| Compound | Symmetry | Method | Heat of formation [eV/atom] |
|---|---|---|---|
| LaAm4O(BO3)3 | Cm | r2SCAN | -2.95 |
| CoNi2Pd | P4/mmm | r2SCAN | 0.03 |
| KLiWO4·H2O | Pbca | r2SCAN | -2.00 |
| Ag2SbTeSe2 | Cmc21 | r2SCAN+rVV10 | -0.03 |
| ZrPdCuZn | F-43m | r2SCAN | -0.42 |
| LaYTe3 | Pnma | r2SCAN+rVV10 | -1.77 |
| TiNb2In2 | R-3m | r2SCAN | -0.09 |
| LaPdScTe3 | P21/m | r2SCAN+rVV10 | -1.43 |
| Ba4Ga5 | P63/mmc | r2SCAN | -0.48 |
| Cs2PtAs2S6 | P-3 | r2SCAN+rVV10 | -0.70 |
| Rb2LiPbF6 | R-3m | r2SCAN | -2.75 |
| Fe3IrAl4 | Pmmm | r2SCAN | -0.40 |